Ge$_{2}$SbBiTe$_{5}$ [P3m1]; HSE06@PBE; calculated E$_{gap}$ 0.66 eV